| compound | space group | case | functional | result | measured |
|---|---|---|---|---|---|
| rhombohedral NbSiC<sub>2</sub> | R3m | - | PBE | density of electronic states g(E) within roughly 0.2 eV on either side of the Fermi level 0.472 states/eV per atom; average Fermi velocity 3.311 10⁵ m/s | - |
| rhombohedral CdZnSn<sub>2</sub>O<sub>6</sub> | R3 | +1.5% biaxial strain in the (10-10) plane | LDA | avg. in-plane stress (+ = tension) 3.211 GPa | - |
| ZrO2 | P42/nmc | -3% uniaxial strain along [001] | PBEsol | a-axis length 3.600 Å; c-axis lattice parameter 5.021 Å; mass density 6.290 g/cm³; mean nearest-neighbour distance 2.090 Å; smallest first-neighbour distance of oxygen 2.090 Å; distance from O to its farthest first-shell neighbor 2.090 Å | unstrained ZrO2 (tetragonal, P42/nmc): a = 5.11 Å (face-centred fluorite-type cell), density = 6.045 g/cm³ |
| monoclinic Al<sub>3</sub>PAsSb | Cm | +3% biaxial strain in the (001) plane | PBEsol | distance from As to its farthest first-shell neighbor 2.518 Å; strain along the (001) plane normal -2.521 % | - |